WNb3O8 (space group P2/m); WC (remark: doubtful: it includes the strain energy of another functional's geometry); formation energy -2.44 eV per atom
HgMgI4 (space group P-4m2); SevenNet-l3i5+D3(BJ) (machine-learned potential); formation energy -0.91 eV per atom
ZrWSi2O8 (space group Pm); DFT-r2SCAN (remark: doubtful: it includes the strain energy of another functional's geometry); formation energy -2.71 eV per atom
ScCaSrGeO6 (space group F-43m); DFT-PBE (remark: doubtful: it includes the strain energy of another functional's geometry); formation energy -2.53 eV per atom
Ta3C2Si (space group P63/mmc); PET-OMAD-S (machine-learned potential); formation energy -0.63 eV per atom
Sn9C (space group Cm); WC (remark: doubtful: it includes the strain energy of another functional's geometry); formation energy 0.28 eV per atom
Mo3Nb2HfN6 (space group P3m1); PET-OMAD-S (machine-learned potential); formation energy -0.93 eV per atom
Ag3Cu3Sn2 (space group R-3m); DFT-r2SCAN (remark: doubtful: it includes the strain energy of another functional's geometry); formation energy 0.13 eV per atom